Formula	Space group	Case	Method	Remark	Result
(100) U2Ir2In surface	P4/mbm	slab thickness = 11.4 Å	rVV10	-	WF 3.51 eV
skippenite (Bi2Se2Te)	-	bismuth-site rhenium (Re_Bi), substitution level 1/14	r2SCAN meta-GGA	-	total spin moment per cell 2 μB; largest on-site spin moment 1.367 μB
(100) LuBiO4 surface	P21/c	slab thickness = 7.6 Å	r2SCAN meta-GGA	-	electron affinity χ 4.89 eV
Na2CdSnS4	I-4	(100) surface, 6.4 Å film	HSE06 hybrid DFT	-	E_vac − E_VBM 6.71 eV
LaYPd2	P4/mmm	-	HSE06 hybrid DFT	-	D(E) averaged from about 0.4 eV below to about 0.4 eV above EF 0.630 states/eV per atom
PdTl2	I4/mcm	palladium-site lithium (Li_Pd), substitution level 1/8	r2SCAN meta-GGA	-	substitution energy -0.05 eV
TlInB2O6	R-3	-	DFT (PBEsol)	-	heat of formation -1.85 eV per atom
(11-20) Ni3GeSi surface	P-6m2	slab thickness = 9.5 Å	DFT (PBEsol)	-	WF 5.00 eV
(110) LaYAgZn surface	F-43m	slab thickness = 12.9 Å	HSEsol	doubtful: it includes the strain energy of another functional's geometry	specific surface energy 1.01 J m-2
MgTa3B8	P6/mmm	-	rVV10	-	D(E) averaged from about 0.4 eV below to about 0.4 eV above EF 0.237 states/eV per atom
Sc4PdNi3	R-3m	-	r2SCAN meta-GGA	-	volume 16.2 Å³/atom
MnCu2Ga	P4/mmm	gallium-site lead (Pb_Ga), substitution level 1/8	r2SCAN meta-GGA	-	lattice parameter a 3.760 angstrom; lattice constant c 3.742 angstrom; average bond length at the dopant site (12 nearest neighbors) 2.747 angstrom; relative change in volume per atom 3.150 %